DFT results

non-crystalline InGaZnO4 formed by cooling at 270 kelvin per picosecond, Zn atom (bonded to 5 O; 3.30 Å from the defect) at an O vacancy holding one H (charge -1; as H on metal; the missing O was bonded to 1 In, 1 Ga and 2 Zn; nearest metals Ga at 1.9 Å, Zn at 2.1 Å, In at 2.3 Å, Ga at 2.4 Å and Zn at 2.5 Å) by r²SCAN (remark: such values missed their lab check; a learned potential made the glass; metals trap two of the electrons, and in HSE06 such forms are almost never as stable as charge +1) => ⁶⁷Zn quadrupole coupling C_Q (eQV_zz/h) 25.2 MHz, η (EFG) 0.43
In-Ga-Zn oxide (amorphous, 1:1:2 metal atomic ratio), Zn atom (neighbours O at 1.95, 1.98 and 2.07 Å; H at 1.58 Å; nearest metal Zn at 2.81 Å; 1.58 Å from the defect) at an O vacancy holding one H (charge -1; as H on metal; the missing O was bonded to 1 In and 2 Zn; nearest metals Zn at 1.6 Å, Zn at 1.9 Å, In at 2.0 Å, Zn at 3.0 Å and Zn at 3.1 Å) by r²SCAN (remark: such values missed their lab check; a learned potential made the glass; it may ionize in a larger cell; metals trap two of the electrons, and in HSE06 such forms are almost never as stable as charge +1) => ⁶⁷Zn quadrupole coupling C_Q (eQV_zz/h) -24.2 MHz, η (EFG) 0.63
In-Ga-Zn oxide (amorphous, 4:2:3 metal atomic ratio), Zn atom (bonded to 4 O; to 5 O without the defect; 2.29 Å from the defect) at an O vacancy (charge +2; the missing O was bonded to 2 In and 2 Zn; nearest metals In at 2.2 Å, Zn at 2.3 Å, Zn at 2.4 Å, In at 2.5 Å and In at 3.4 Å) by HSE06 on r²SCAN geometries (remark: such values missed their lab check; a learned potential made the glass) => ⁶⁷Zn quadrupole coupling C_Q (eQV_zz/h) 28.3 MHz
In-Ga-Zn oxide (amorphous, 5:1:6 metal atomic ratio), Zn atom (bonded to 3 O; to 4 O without the defect; 3.24 Å from the defect) at interstitial H (charge -1; as a hydroxyl; nearest metals Zn at 2.3 Å, Zn at 2.4 Å, In at 2.7 Å, In at 2.7 Å and In at 3.1 Å) by LAK on r²SCAN geometries (remark: such values missed their lab check; a learned potential made the glass; metals trap two of the electrons, and in HSE06 such forms are almost never as stable as charge +1; includes a lasting rearrangement of the glass) => ⁶⁷Zn quadrupole coupling C_Q (eQV_zz/h) 19.3 MHz
amorphous In-Zn oxide (In:Zn = 1:5), Zn atom (bonded to 4 O; 3.62 Å from the defect) at an O vacancy holding one H (charge -1; as H on metal; the missing O was bonded to 3 In; nearest metals In at 2.1 Å, In at 2.1 Å, In at 2.3 Å, In at 3.5 Å and Zn at 3.5 Å) by r²SCAN (remark: such values missed their lab check; a learned potential made the glass; it may ionize in a larger cell; metals trap two of the electrons, and in HSE06 such forms are almost never as stable as charge +1) => ⁶⁷Zn quadrupole coupling C_Q (eQV_zz/h) -15.5 MHz, η (EFG) 0.81
In-Ga-Zn oxide (amorphous, 1:3:2 metal atomic ratio), Zn atom (bonded to 4 O at 1.96 to 2.02 Å), defect-free, melt-quenched sample 2 by HSE06 on r²SCAN geometries (remark: such values missed their lab check; a learned potential made the glass) => ⁶⁷Zn quadrupole coupling C_Q (eQV_zz/h) 13.5 MHz
amorphous indium-zinc oxide (1:3 In:Zn), Zn atom (neighbours O at 1.93, 1.95, 2.03 and 2.05 Å; nearest metal Zn at 2.55 Å; 1.83 Å from the defect) at an O vacancy (charge +2; the missing O was bonded to 2 In and 2 Zn; nearest metals Zn at 1.8 Å, Zn at 2.4 Å, In at 2.6 Å, Zn at 2.6 Å and In at 2.7 Å) by LAK on r²SCAN geometries (remark: such values missed their lab check; a learned potential made the glass) => ⁶⁷Zn quadrupole coupling C_Q (eQV_zz/h) 18.1 MHz, η (EFG) 0.41
amorphous In-Ga-Zn oxide (In:Ga:Zn = 2:1:3), Zn atom (bonded to 4 O; 1.74 Å from the defect) at an O vacancy holding two H (charge +2; as one H on metal and a hydroxyl; the missing O was bonded to 1 In and 3 Zn; nearest metals Zn at 1.7 Å, Zn at 2.2 Å, Zn at 2.2 Å, In at 2.5 Å and Zn at 3.0 Å) by LAK on r²SCAN geometries (remark: such values missed their lab check; a learned potential made the glass) => ⁶⁷Zn quadrupole coupling C_Q (eQV_zz/h) 20.5 MHz
amorphous gallium-zinc oxide (1:5 Ga:Zn), Zn atom (bonded to 4 O; 3.63 Å from the defect) at an O vacancy holding two H (charge 0; as two H on metals; the missing O was bonded to 2 Ga and 1 Zn; nearest metals Ga at 1.7 Å, Zn at 1.9 Å, Ga at 2.9 Å, Zn at 3.4 Å and Zn at 3.6 Å) by r²SCAN (remark: such values missed their lab check; a learned potential made the glass; includes a lasting rearrangement of the glass) => ⁶⁷Zn quadrupole coupling C_Q (eQV_zz/h) 35.5 MHz, η (EFG) 0.15
In-Ga-Zn oxide (amorphous, 1:3:6 metal atomic ratio), Zn atom (bonded to 4 O at 1.90 to 2.07 Å), defect-free, melt-quenched sample 3 by r²SCAN (remark: such values missed their lab check; a learned potential made the glass) => ⁶⁷Zn quadrupole coupling C_Q (eQV_zz/h) 22.0 MHz, η (EFG) 0.57
In-Ga-Zn oxide (amorphous, 2:1:1 metal atomic ratio), Zn atom (bonded to 3 O; to 4 O without the defect; 3.80 Å from the defect) at an O vacancy holding two H (charge +2; as one H on metal and a hydroxyl; the missing O was bonded to 2 In and 2 Zn; nearest metals Zn at 1.9 Å, In at 2.2 Å, In at 2.2 Å, Zn at 2.6 Å and Zn at 3.5 Å) by HSE06 on r²SCAN geometries (remark: such values missed their lab check; a learned potential made the glass) => ⁶⁷Zn quadrupole coupling C_Q (eQV_zz/h) 52.1 MHz
amorphous indium-zinc oxide (1:1 In:Zn), Zn atom (bonded to 4 O; 2.40 Å from the defect) at an O vacancy (charge 0; the missing O was bonded to 1 In and 3 Zn; nearest metals In at 1.5 Å, Zn at 1.7 Å, Zn at 2.4 Å, Zn at 2.4 Å and In at 3.4 Å) by r²SCAN (remark: such values missed their lab check; a learned potential made the glass) => ⁶⁷Zn quadrupole coupling C_Q (eQV_zz/h) -15.7 MHz, η (EFG) 0.77
amorphous In-Ga-Zn oxide (In:Ga:Zn = 3:1:2), Zn atom (bonded to 4 O; 2.93 Å from the defect) at an O vacancy (charge 0; the missing O was bonded to 2 In, 1 Ga and 1 Zn; nearest metals In at 1.5 Å, In at 1.7 Å, Ga at 2.3 Å, Zn at 2.9 Å and Ga at 3.4 Å) by LAK on r²SCAN geometries (remark: such values missed their lab check; a learned potential made the glass; includes a lasting rearrangement of the glass) => ⁶⁷Zn quadrupole coupling C_Q (eQV_zz/h) -28.4 MHz